DFT results

With r2SCAN meta-GGA, we obtain for Pb2ScTaO6 [R3] an atomic volume of 13.6 A^3/atom.